{"compound": "the gas-phase dissociative electron attachment e⁻ + Ta(O)H → TaO + H⁻", "method": "ωB97M-V//ωB97X-D3(BJ)", "remark": "not checked against measurements; a ground state's spin is unsure", "thermochemical threshold Eth(0 K) [eV]": 1.69}
{"compound": "face-centered cubic iridium", "system": "nitrogen interstitial migration, path: the lowest for long-range travel", "method": "GGA-PBEsol", "migration barrier [eV]": 2.12}
{"compound": "hydroxylated wurtzite ZnO(0001), with 5.6 bridging OH per nm²", "system": "surface O atom (bonded to H and Zn, and to B of the adsorbate; 0.7 Å above the adsorbate-free surface's top heavy atom) beside reacted BCl3 (split into BCl (on O) and 2 × Cl (on Zn)), coverage 0.92 per nm²", "method": "r²SCAN+rVV10", "remark": "the slab has an unscreened polarization field; other products may be lower", "O-H bond distance [angstrom]": 0.96, "O-Zn bond distance [angstrom]": 2.12, "bond length between surface O and adsorbate B [angstrom]": 1.42}
{"compound": "adsorbed InI3 on bare Cu(111)", "system": "coverage 1.14 per nm², reacted: split into In (on Cu) and 3 × I (on Cu), 3 I-In bonds opened", "method": "rev-vdW-DF2", "remark": "the same calculation in r2SCAN+rVV10 missed its lab check; counts from the monomer, though the vapour can be largely dimers; other products may be lower", "adsorption energy of the reacted state relative to the gas-phase molecule (negative if exothermic) [eV]": -3.67}
{"compound": "In-Ga-Zn oxide (amorphous, 1:1:2 metal atomic ratio)", "system": "O atom (bonded to 2 Ga; to 3 Ga without the defect; 1.70 Å from the defect) at interstitial H (charge -1; as a hydroxyl; nearest metals Zn at 2.3 Å, Zn at 2.4 Å, In at 2.5 Å, Ga at 2.6 Å and Ga at 2.8 Å)", "method": "LAK on r²SCAN geometries", "remark": "such values missed their lab check; a learned potential made the glass; it may ionize in a larger cell; metals trap two of the electrons, and in HSE06 such forms are almost never as stable as charge +1", "¹⁷O quadrupole coupling constant (C_Q) [MHz]": -4.26}
{"compound": "bare Si(100), with buckled dimers (p(2×2))", "system": "one impact of a neutral 5 eV F atom, incident along the normal, on a line that passes 1.79 Å from Si at the top and 0.84 Å from Si 1.4 Å below the top, slab at 0 K", "method": "r²SCAN molecular dynamics", "remark": "the total energy wasn't well conserved; one trajectory, not a mean", "maximum recoil energy of any Si target atom [eV]": 1.46}
{"compound": "thermal ALD of RuSi on Ru/Si-terminated CsCl-type RuSi(110) from Ru(acac)3, then SiH2I2", "system": "doses: 10 Pa for 2 s then 100 Pa for 10 s, with 5 s purges, acac: acetylacetonate", "method": "a mean-field microkinetic model on optB88-vdW//rev-vdW-DF2 (worse than guessing on published processes)", "remark": "this model missed its lab check; the model has no sink for the precursor's carbon, so any that stays limits growth; saturation is unsure, as dense layers rebuild the surface; no growth of RuSi, with solid SiO2 favoured; that may be false, as this functional puts deposition too far uphill", "net Ru loading per cycle at T = 100 °C [atoms/nm²]": 0.00, "net Si loading per cycle at T = 100 °C [atoms/nm²]": 0.00, "net Ru loading per cycle at T = 200 °C [atoms/nm²]": 0.00, "net Si loading per cycle at T = 200 °C [atoms/nm²]": 0.00}
{"compound": "the gas-phase dissociative ionization e⁻ + Rh(C4H6) → Rh⁺ + 1,3-C4H6 + 2 e⁻", "system": "ligand: butadiene", "method": "r²SCAN-D4//ωB97X-D3(BJ)", "remark": "not checked against measurements; an atom's spin-orbit lowering may be too small", "thermochemical threshold Eth(0 K) [eV]": 9.94}